DFT results

| Formula | Space group | Method | Total magnon bandwidth W_mag [meV] |
|---|---|---|---|
| RhFe5Ti6 | Cmmm | r2SCAN | 483 |